Computed values

Ir<sub>3</sub>Co<sub>4</sub>Pt intermetallic (P4mm), Zn<sub>Ir</sub> center (site 2 of 3), 16.7% Zn by DFT-PBEsol -> lattice constant a 2.635 Å, lattice constant c 14.24 Å, mean distance from the doped site to its 12 nearest neighbours 2.653 Å, change in volume per atom -0.474 %
GdCuOSe (P4/nmm), Sb<sub>Se</sub> center, 1 in 8 by DFT-PBEsol -> lattice constant a 3.884 Å, lattice constant c 8.701 Å, mean distance from the doped site to its 4 nearest neighbours 2.553 Å, change in volume per atom 1.968 %